When the Y-Sc-Zn compound YScZn6 (P4/mmm) is calculated with LDA, the electronic DOS in a window of about ±0.2 eV centered on the Fermi energy is 0.296 states/eV per atom.
When the Fe-Ga-Al compound Fe3GaAl2 (P4/mmm) is calculated with PBEsol+DMFT, the largest paramagnetic-state d-shell local moment at long times is 0.657 μ_B, the maximum equal-time d-shell moment is 1.772 μ_B and the quasiparticle mass enhancement is 1.774.
We ran r2SCAN+D3(BJ) on In4PAs3 (Pmm2) and found that its ΔHf is -0.36 eV per atom.
We ran GGA-PBEsol on Ba2HFI2 (P-4m2) (+1.6% uniaxial strain along [110]) (remark: without LO-TO splitting) and found that its highest optical phonon frequency at Γ is 756 cm-1.
We ran DSH on VNO2F6 (Cmmm) (at 3 GPa) and found that its calculated direct gap Eg,dir is 7.907 eV.
When La2Sc2InN5 (R3m) is calculated with r2SCAN+D3(BJ), the calculated energy gap is 0.79 eV.
When ZnHgSn2O6 (zinc mercury tin oxide) (R3) is calculated with SevenNet-l3i5+D3(BJ) (machine-learned potential), the lowest optical-branch frequency at the BZ center (negative for an imaginary mode) is 66.46 cm-1.
We ran PET-OMAD-S (machine-learned potential) on Sc3Ga2N5 (scandium gallium nitride) (R-3m) and found that its ΔHf is -1.31 eV per atom.
When In4S3SeTe2 (R3m) (on the lattice of Sb4S3SeTe2) is calculated with r2SCAN+rVV10, the electronic DOS in a window of about ±0.2 eV centered on the Fermi energy is 0.138 states/eV per atom.
We ran HSE on MgCu2SiSe4 (I-42m) and found that its effective mass of electrons is 0.17 mₑ.
When K2CdSiS3Te (Cm) is calculated with HSE, the calculated direct gap Eg,dir is 2.560 eV.
When SnPt3Ge2 (tin platinum germanide) (P6/mmm) is calculated with GGA-PBEsol, the bulk modulus K is 146 GPa.